Computed values

Q: What does DFT-HSE06 give for K4ZnW3O12 [P-1]?
A: The ΔH$_f$ is -2.15 eV atom⁻¹.

Q: What does r2SCAN+rVV10 give for monoclinic V$_2$O$_3$(OH)$_2$ [C2/m, monoclinic]?
A: The ΔH$_f$ is -2.09 eV atom⁻¹.

Task: estimate the DFT-HSE06 result for monoclinic Cs$_2$Sb$_4$O$_{11}$ [C2/m, monoclinic].
Answer: ΔH$_f$ -1.53 eV atom⁻¹

Q: What does DFT-HSE06 give for Cu2GaAlTe2S2 [C2]?
A: The ΔH$_f$ is -0.60 eV atom⁻¹.

Q: What does DFT-r2SCAN give for orthorhombic Zr$_3$RuO [Cmcm, orthorhombic]?
A: The ΔH$_f$ is -1.43 eV atom⁻¹.

Q: What does DFT-r2SCAN give for tetragonal W$_4$Mo$_5$ [I4/mmm, tetragonal]?
A: The ΔH$_f$ is 0.00 eV atom⁻¹.

Task: estimate the DFT-r2SCAN result for cubic Zr$_3$GeO$_8$ [P$\bar{4}$3m, cubic].
Answer: ΔH$_f$ -3.27 eV atom⁻¹

Q: What does HSE06+D3 give for orthorhombic LiGeI$_3$ [Cmc2$_1$, orthorhombic]?
A: The ΔH$_f$ is -0.72 eV atom⁻¹.

Task: estimate the r2SCAN+rVV10 result for monoclinic Na$_2$AsTe$_3$ [P2$_1$/c, monoclinic].
Answer: ΔH$_f$ -0.50 eV atom⁻¹

Q: What does DFT-r2SCAN give for monoclinic GdI$_4$ [C2/m, monoclinic]?
A: The ΔH$_f$ is -1.26 eV atom⁻¹.

Task: estimate the DFT-r2SCAN result for tetragonal Mg$_3$Hg$_2$Se$_5$ [I$\bar{4}$m2, tetragonal].
Answer: ΔH$_f$ -0.97 eV atom⁻¹

Task: estimate the DFT-r2SCAN result for orthorhombic TcP$_3$ [Pnma, orthorhombic].
Answer: ΔH$_f$ -0.53 eV atom⁻¹